Simulation summary

Calculations on the (111) surface of HfOS [P213] (ending in 3 O over Hf, from the bulk band edges) with HSE06 yield an ionization potential of 6.93 eV. With HSE06, we obtain for the (110) face of α-selenious anhydride (outermost layer half a plane of O, subsurface Se, from the bulk band edges) an ionization potential of 8.38 eV. Calculations on the (10-10) surface of β-MoSi2 [P6222] (ending in Mo over 2 Si, from the bulk band edges) with HSE06 yield an ionization potential of 3.52 eV. Calculations on the (001) surface of BaSrLaBiO6 [P-1] (ending in O over O and LaBi, from the bulk band edges) with r2SCAN yield an ionization potential of 5.20 eV.